Computed values

monoclinic Tl2Te5 in C2/m by HSE06 (remark: doubtful: it includes the strain energy of another functional's geometry) -> heat of formation -0.2 eV/atom
La2Au6Si in P-3m1 by optB88-vdW -> heat of formation -0.6 eV/atom
orthorhombic ZrNb6C2N5 in Imm2 by r²SCAN+SOC (remark: doubtful: it includes the strain energy of another functional's geometry) -> heat of formation -1.1 eV/atom
monoclinic Li6H2ClF3 in Cm by PBEsol -> heat of formation -1.9 eV/atom
trigonal Fe3Co4Mn3 in P3m1 by HSE06 (remark: doubtful: it includes the strain energy of another functional's geometry) -> heat of formation 0.1 eV/atom
orthorhombic K4Au2PBi in Amm2 by LDA (remark: doubtful: it includes the strain energy of another functional's geometry) -> heat of formation -0.4 eV/atom
Hf3Cr2C4N in R3m by HSE06 (remark: doubtful: it includes the strain energy of another functional's geometry) -> heat of formation -0.6 eV/atom
tetragonal In2BiSe in P4/mmm by PBEsol -> heat of formation -0.2 eV/atom
rhombohedral ZnAl2Se4 in R-3m by MS1 (remark: doubtful: it includes the strain energy of another functional's geometry) -> heat of formation -0.8 eV/atom
Mn2Cu9Sb in P4/mmm by SevenNet-0 (machine-learned potential) -> heat of formation 0.1 eV/atom
tetragonal ZrNbC2 in P4/mmm by PBEsol -> heat of formation -0.8 eV/atom
tetragonal V3Ru2 in P4/mmm by r2SCAN -> heat of formation -0.3 eV/atom